We ran ωB97M-V/SMD//B3LYP-D4 on the rupture of the Ti–N linkage of Ti(OH)3-NHTi(OH)3, a molecular model of the oxidised titanium nitride surface, by the F⁻ anion in aqueous medium (3 further explicit waters, etchant at 1 mol/L, a path on which the metal first binds the new group) (remark: this method missed its lab check; the metal has fewer neighbors than in many solids, so may react far more easily than its film; the metal may hold too few waters; ωB97M-V's barriers on metals are below measured ones; forms with a further bridge, which can be much lower, were left out) and found that its gas-phase electronic part of the Gibbs energy barrier at 25 °C is 18.4 kJ/mol, its continuum solvation part of the Gibbs energy barrier at 25 °C is 16.9 kJ/mol, its zero-point part of the Gibbs energy barrier at 25 °C is -9.8 kJ/mol, its thermal enthalpy part of the Gibbs energy barrier at 25 °C is -0.1 kJ/mol and its entropic (-TΔS) part of the Gibbs energy barrier at 25 °C is -0.6 kJ/mol.